Computed values

DFT-r2SCAN run on Cu1 Hf3 O1 (Cmcm) finished: D_calc = 12.97 g/cm3, ΔE vs. competing phases = 31 meV/atom, cohesive energy = 6.37 eV per atom, electronic density of states at the Fermi level N(EF) = 0.77 per eV per atom
DFT-r2SCAN run on GaCrO3 (R32) finished: D_calc = 5.83 g/cm3, ΔE vs. competing phases = 30 meV/atom, cohesive energy = 5.20 eV per atom
DFT-r2SCAN run on Cu1 Pt1 S2 (Pmna) finished: D_calc = 7.33 g/cm3, ΔE vs. competing phases = 34 meV/atom, cohesive energy = 4.26 eV per atom, electronic density of states at the Fermi level N(EF) = 0.30 per eV per atom
DFT-r2SCAN run on ScCoNiSn (F-43m) finished: D_calc = 7.68 g/cm3, ΔE vs. competing phases = 20 meV/atom, cohesive energy = 4.61 eV per atom, electronic density of states at the Fermi level N(EF) = 0.22 per eV per atom
DFT-r2SCAN run on SmFe4Co (P-6m2) finished: D_calc = 7.99 g/cm3, ΔE vs. competing phases = 69 meV/atom, electronic density of states at the Fermi level N(EF) = 0.59 per eV per atom
r²SCAN+rVV10 run on Sc1 Te4 Zr2 (C2/m) finished: D_calc = 6.37 g/cm3, ΔE vs. competing phases = 6 meV/atom, cohesive energy = 4.94 eV per atom, electronic density of states at the Fermi level N(EF) = 0.46 per eV per atom
r²SCAN+rVV10 run on P2 S1 Sn4 (R-3m) finished: D_calc = 5.72 g/cm3, cohesive energy = 3.57 eV per atom, electronic density of states at the Fermi level N(EF) = 0.204 per eV per atom
DFT-r2SCAN run on D019 WIr3 (P63/mmc) finished: D_calc = 21.86 g/cm3, ΔE vs. competing phases = -65 meV/atom, cohesive energy = 7.70 eV per atom, electronic density of states at the Fermi level N(EF) = 0.50 per eV per atom
DFT-r2SCAN run on Ge1 S4 Zn2 (I-42m) finished: D_calc = 3.70 g/cm3, ΔE vs. competing phases = 7 meV/atom, cohesive energy = 3.39 eV per atom
DFT-r2SCAN run on Cu1 Pb1 Y1 (P63mc) finished: D_calc = 8.89 g/cm3, ΔE vs. competing phases = 21 meV/atom, cohesive energy = 4.12 eV per atom, electronic density of states at the Fermi level N(EF) = 0.12 per eV per atom
r²SCAN+rVV10 run on Li6 O7 V2 (C2/c) finished: D_calc = 3.29 g/cm3, ΔE vs. competing phases = 35 meV/atom, cohesive energy = 5.08 eV per atom
r²SCAN+rVV10 run on Ag1 Cd1 In1 S3 (C222) finished: D_calc = 4.88 g/cm3, ΔE vs. competing phases = 12 meV/atom, cohesive energy = 3.35 eV per atom
optB86b-vdW run on Na2 Pd1 S2 (Cmc21) finished: D_calc = 3.62 g/cm3, ΔE vs. competing phases = -27 meV/atom
DFT-r2SCAN run on Pd4 Ti3 (I4/mmm) finished: D_calc = 8.70 g/cm3, ΔE vs. competing phases = 22 meV/atom, cohesive energy = 4.93 eV per atom, electronic density of states at the Fermi level N(EF) = 0.86 per eV per atom
r²SCAN+rVV10 run on Rh1 Sb2 (P21/c) finished: D_calc = 8.73 g/cm3, ΔE vs. competing phases = -42 meV/atom, cohesive energy = 4.28 eV per atom; vs measured: density = 8.89 g/cm³ (arsenopyrite, 298 K)
DFT-r2SCAN run on Ga1 N2 Sc1 (Pmc21) finished: D_calc = 4.63 g/cm3, ΔE vs. competing phases = 200 meV/atom, cohesive energy = 5.33 eV per atom
DFT-r2SCAN run on W64O (I-4m2), no spin finished: D_calc = 19.04 g/cm3, cohesive energy = 7.88 eV per atom, electronic density of states at the Fermi level N(EF) = 0.359 per eV per atom
r²SCAN+rVV10 run on F10 K4 Zn3 (I4/mmm) finished: D_calc = 3.83 g/cm3, ΔE vs. competing phases = 0 meV/atom, cohesive energy = 3.93 eV per atom
DFT-r2SCAN run on Bi5 Ca3 Pd6 (Pmmn) finished: D_calc = 9.24 g/cm3, ΔE vs. competing phases = 15 meV/atom, cohesive energy = 3.63 eV per atom, electronic density of states at the Fermi level N(EF) = 0.35 per eV per atom
r²SCAN+rVV10 run on Ag2 K1 Te2 (I4/mmm) finished: D_calc = 5.90 g/cm3, ΔE vs. competing phases = 31 meV/atom, cohesive energy = 2.92 eV per atom, electronic density of states at the Fermi level N(EF) = 0.40 per eV per atom
DFT-r2SCAN run on Al1 Cu1 Hg2 S4 (I-4) finished: D_calc = 5.91 g/cm3, ΔE vs. competing phases = 17 meV/atom, cohesive energy = 3.11 eV per atom
DFT-PBEsol run on B3 Nb1 Ni1 (Cmcm) finished: D_calc = 7.02 g/cm3, ΔE vs. competing phases = 25 meV/atom, electronic density of states at the Fermi level N(EF) = 0.56 per eV per atom
r²SCAN+rVV10 run on Cd3ZnTe4 (I-42m) finished: D_calc = 5.73 g/cm3, ΔE vs. competing phases = 3 meV/atom, cohesive energy = 2.46 eV per atom
DFT-r2SCAN run on Cu2 S3 Si1 Te1 Zn1 (Cm) finished: D_calc = 4.65 g/cm3, ΔE vs. competing phases = 50 meV/atom, cohesive energy = 3.65 eV per atom
DFT-r2SCAN run on La2Rh4Sb3 (Cmce) finished: D_calc = 9.43 g/cm3, ΔE vs. competing phases = 44 meV/atom, cohesive energy = 5.01 eV per atom, electronic density of states at the Fermi level N(EF) = 0.62 per eV per atom
DFT-r2SCAN run on Fe1 Si2 Tb2 (C2/m) finished: D_calc = 7.30 g/cm3, ΔE vs. competing phases = 28 meV/atom, electronic density of states at the Fermi level N(EF) = 0.45 per eV per atom
DFT-r2SCAN run on Au3 Pd2 Sr3 (Cmcm) finished: D_calc = 8.55 g/cm3, ΔE vs. competing phases = 26 meV/atom, cohesive energy = 3.71 eV per atom, electronic density of states at the Fermi level N(EF) = 0.33 per eV per atom
DFT-HSE06 run on Hg8Cd7NiO16 (C2/m) finished: D_calc = 8.71 g/cm3, ΔE vs. competing phases = 12 meV/atom
DFT-r2SCAN run on Na1 O4 V2 (C2/c) finished: D_calc = 3.79 g/cm3, ΔE vs. competing phases = 46 meV/atom, cohesive energy = 5.63 eV per atom
DFT-r2SCAN run on YNiAl3 (Pnma) finished: D_calc = 4.38 g/cm3, ΔE vs. competing phases = -2 meV/atom, cohesive energy = 4.54 eV per atom, electronic density of states at the Fermi level N(EF) = 0.37 per eV per atom
r²SCAN+U run on Sr15Cu8CdO24 (C2) finished: D_calc = 5.59 g/cm3, ΔE vs. competing phases = 11 meV/atom
DFT-r2SCAN run on Ge4 Ta3 Y2 (P21/c) finished: D_calc = 10.03 g/cm3, ΔE vs. competing phases = -44 meV/atom, cohesive energy = 6.00 eV per atom, electronic density of states at the Fermi level N(EF) = 0.43 per eV per atom